| formula | system | method | remark | result |
|---|---|---|---|---|
| aqueous-phase H₃PO₄ attack cleaving the Mo–N linkage of the MoO₂(OH)-NHMoO₂OH cluster representing an oxidized molybdenum nitride surface | 3 further explicit waters, etchant at 1 mol/L, a path on which the metal first binds the new group | ωB97M-V/SMD//B3LYP-D4 | this method missed its lab check; in ωB97M-V/SMD it lies below a neighboring minimum, so is no barrier from that side; includes the metal's uptake of water; the metal may hold too few waters; forms with a further bridge, which can be much lower, were left out | relative free energy of the second transition structure (H transfer) at 25 °C, with the sum of the isolated reactants set to zero -14.5 kJ/mol |
| aqueous cleavage of the In-O bond of In(OH)2(H2O)-OZn(OH)(H2O)2 (a cluster model of an oxide of In, Ga, Zn or Sn, such as IGZO or ITO) by H2O2 (keeping its O-O bond) | 3 further explicit waters, etchant at 1 mol/L, a path on which the metal first binds the new group | ωB97M-V/SMD//B3LYP-D4 | this method missed its lab check; in ωB97M-V/SMD it lies below a neighboring minimum, so is no barrier from that side; includes the metal's uptake of water; the metal may hold too few waters; forms with a further bridge, which can be much lower, were left out | relative free energy of the second transition structure (H transfer) at 25 °C, with the sum of the isolated reactants set to zero -10.5 kJ/mol |
| aqueous cleavage of the Si-P bond of SiH2(OH)-PH2 (a cluster model of phosphorus-doped silicon) by acid hydrolysis with H3O⁺ | 3 further explicit waters, etchant at 1 mol/L, direct path with no adduct | ωB97M-V/C-PCM//B3LYP-D4 | this method missed its lab check; no saddle was found, so a constrained structure stands in for it; probably too high, as the hydronium must stay beside the bond | Gibbs energy of the second transition state relative to the separated reactants (Si-O forms, Si-P breaks and H transfer, 25 °C) 54.5 kJ/mol |
| the aqueous cleavage of the Zr-O bond of Zr(OH)F2-OZr(OH)3 (a cluster model of ZrO2) by H2O2 (keeping its O-O bond) | 3 further explicit waters, etchant at 1 mol/L, a path on which the metal first binds the new group | ωB97M-V/C-PCM//B3LYP-D4 | this method missed its lab check; in ωB97M-V/SMD it lies below a neighboring minimum, so is no barrier from that side; includes the metal's uptake of water; the metal may hold too few waters; forms with a further bridge, which can be much lower, were left out | relative free energy of the second transition structure (H transfer) at 25 °C, with the sum of the isolated reactants set to zero -143.2 kJ/mol |
| reaction in which Cl₂ in water oxidizes the indium–arsenic bond of the InAs model cluster In(OH)₂(H₂O)-AsH₂ | 3 further explicit waters, etchant at 1 mol/L, multistep oxidation | PBE0-D3(BJ)/SMD//B3LYP-D4 | this method missed its lab check; no saddle was found, so a constrained structure stands in for it; includes the metal's uptake of water; the metal may hold too few waters | ΔG of TS2 vs. separated reactants (As–O formation, 25 °C) -241.8 kJ/mol; ΔG(TS3, In–As cleavage) vs. separated reactants at 25 °C -240.9 kJ/mol |
| OH⁻-induced Ge-H bond rupture in the GeH₂(GeH₃)-H germanium cluster, with N(CH₃)₄⁺, in water | 3 further explicit waters, etchant at 1 mol/L, its parts already together, direct path with no adduct | LC-ωPBE-D3(BJ)/SMD//B3LYP-D4 | this method missed its lab check; in ωB97M-V/SMD it lies below a neighboring minimum, so is no barrier from that side | relative free energy of the second transition structure (H transfer) at 25 °C, with the sum of the isolated reactants set to zero 113.2 kJ/mol |
| aqueous cleavage of the Si-O bond of Si(OH)F2-OH by F⁻ with NH4⁺ | 3 further explicit waters, etchant at 1 mol/L, its parts already together, associative path | ωB97M-V/SMD//B3LYP-D4 | this method missed its lab check; in ωB97M-V/SMD it lies below a neighboring minimum, so is no barrier from that side | Gibbs free energy of TS2 (2 H transfers) relative to the separated reactants at 25 °C 28.5 kJ/mol |
| reaction in water in which HF, acting with HCl, cleaves the Si–O bond of a Si(OSiH₃)₂(OH)-OSiH₃ cluster used to model SiO₂ | 3 further explicit waters, etchant at 1 mol/L, its parts already together, associative path | ωB97M-V/C-PCM//B3LYP-D4 | this method missed its lab check; in ωB97M-V/SMD it lies below a neighboring minimum, so is no barrier from that side | relative free energy of the second transition structure (H transfer) at 25 °C, with the sum of the isolated reactants set to zero 45.6 kJ/mol |
| hydrolysis of the Si–O bond in the SiO₂ cluster model SiF₃-OSiH₃ by H2O in aqueous solution | 4 further explicit waters, in pure water, associative path | DLPNO-CCSD(T)/CBS//B3LYP-D4 plus ωB97M-V/SMD solvation | this method missed its lab check; in ωB97M-V/SMD it lies below a neighboring minimum, so is no barrier from that side | relative free energy of the second transition structure (H transfer) at 25 °C, with the sum of the isolated reactants set to zero 25.8 kJ/mol |
| the aqueous cleavage of the Si-N bond of Si(NHSiH3)(NH2)2-NH2 (a cluster model of silicon nitride) by water (helped by H3PO4) | 3 further explicit waters, etchant at 1 mol/L, associative path | PBE0-D3(BJ)/SMD//B3LYP-D4 | this method missed its lab check | Gibbs free energy of TS2 (2 H transfers) relative to the separated reactants at 25 °C -25.0 kJ/mol; ΔG(INT3, adduct) vs. separated reactants at 25 °C -66.9 kJ/mol |
| breaking of the Hf-O bond in a cluster model of HfO₂, Hf(OH)₃-OHf(OH)₃, on reaction with H₃PO₄ in the aqueous phase | 2 further explicit waters, etchant at 1 mol/L, a path on which the metal first binds the new group | PBE0-D3(BJ)/SMD//B3LYP-D4 | this method missed its lab check; in ωB97M-V/SMD it lies below a neighboring minimum, so is no barrier from that side; includes the metal's uptake of water; the metal may hold too few waters; forms with a further bridge, which can be much lower, were left out | relative free energy of the second transition structure (H transfer) at 25 °C, with the sum of the isolated reactants set to zero -70.9 kJ/mol; ΔG‡ of TS4 measured from the separated reactants (Hf–O bond-forming step, 25 °C) -116.5 kJ/mol |
| aqueous cleavage of the Ge-Si bond of GeH2-Si on an edge of a ten-atom cage cut from silicon and capped with H, as on a (100) face, with Si elsewhere (a cluster model of SiGe) by water | 3 further explicit waters, in pure water, direct path with no adduct | ωB97M-V/C-PCM//B3LYP-D4 | this method missed its lab check; in ωB97M-V/SMD it lies below a neighboring minimum, so is no barrier from that side | relative free energy of the second transition structure (H transfer) at 25 °C, with the sum of the isolated reactants set to zero 172.3 kJ/mol |
| the aqueous oxidation of the Si-C bond of Si(OSiH3)(OH)2-CH3 (a cluster model of a low-k organosilicate) by H2O2 | 3 further explicit waters, etchant at 1 mol/L, multistep oxidation | ωB97M-V/SMD//B3LYP-D4 | this method missed its lab check; probably too high, as this functional overestimates saddles with a long O-O bond | Gibbs energy of the second transition state relative to the separated reactants (C-O forms, Si-C breaks and O-O breaks, 25 °C) 170.5 kJ/mol |
| breaking of the Sc-N bond in a cluster model of ScN, Sc(OH)₂(H₂O)-NHSc(OH)₂(H₂O), on reaction with HCl in the aqueous phase | 3 further explicit waters, etchant at 1 mol/L, its parts already together, a path on which the metal first binds the new group | PBE0-D3(BJ)/SMD//B3LYP-D4 | this method missed its lab check; includes the metal's uptake of water; the metal may hold too few waters; forms with a further bridge, which can be much lower, were left out | G(TS2) − G(separated reactants) for Sc–N bond breaking with H transfer at 25 °C -43.9 kJ/mol; Gibbs free energy change from the separated reactants to the product complex at 25 °C -162.5 kJ/mol |
| aqueous OH⁻ cleavage of the Si-Sb bond of the Si(OH)₃-SbH₂ cluster, a model of antimony-doped silicon | 3 further explicit waters, etchant at 1 mol/L, associative path | LC-ωPBE-D3(BJ)/SMD//B3LYP-D4 | this method missed its lab check; in ωB97M-V/SMD it lies below a neighboring minimum, so is no barrier from that side | ΔG of TS2 vs. separated reactants (Si–Sb cleavage, 25 °C) 7.6 kJ/mol |
| aqueous scission of the Si-Si bond in SiH-Si by OH⁻ together with N(CH₃)₄⁺ at the corner of a 10-atom silicon cage terminated with H, a cluster model of Si (111) | 3 further explicit waters, etchant at 1 mol/L, its parts already together, associative path | r²SCAN-D4/SMD//B3LYP-D4 | this method missed its lab check; no saddle was found, so a constrained structure stands in for it | Gibbs free energy of TS2 (Si–Si bond cleavage) relative to the separated reactants at 25 °C 41.7 kJ/mol |